First-principles data

HfMoSi [Pnma]; r2SCAN meta-GGA; net spin moment 0.00 μB/atom
BaCaMgN2 [P3m1]; DFT (PBEsol); net spin moment 0.00 μB/atom
CaTl₂P₂ [P6₃/mmc]; r2SCAN meta-GGA; net spin moment 0.00 μB/atom
Lu(H₂PO₂)₃ [C2/m]; r2SCAN meta-GGA; net spin moment 0.00 μB/atom
KNaRhH₅ [Cm]; r2SCAN meta-GGA; net spin moment 0.00 μB/atom
SrZnCl₄ [I4₁/a]; r2SCAN+rVV10; net spin moment 0.00 μB/atom
Rb₂CdIn₄As [Pmmn]; r2SCAN+rVV10; net spin moment 0.00 μB/atom
K₂NiFeO₄ [I4̄]; r2SCAN+U; net spin moment 0.25 μB/atom
SrNi₂Si [Pmmn]; r2SCAN meta-GGA; net spin moment 0.00 μB/atom
NaAl₂Si₂ [P3̄m1]; r2SCAN meta-GGA; net spin moment 0.00 μB/atom
α-W2C [P-3m1]; r2SCAN meta-GGA; net spin moment 0.00 μB/atom
Zn₂NF [Pmc2₁]; r2SCAN+rVV10; net spin moment 0.00 μB/atom
Tl₂BaO₄ [Pnma]; r2SCAN meta-GGA; net spin moment 0.00 μB/atom
TiReC₂ [P6₃/mmc]; r2SCAN meta-GGA; net spin moment 0.00 μB/atom
ScRh₂Sb [I4/mmm]; r2SCAN meta-GGA; net spin moment 0.00 μB/atom
Cd₃(BO₃)₂ [C2/m]; r2SCAN meta-GGA; net spin moment 0.00 μB/atom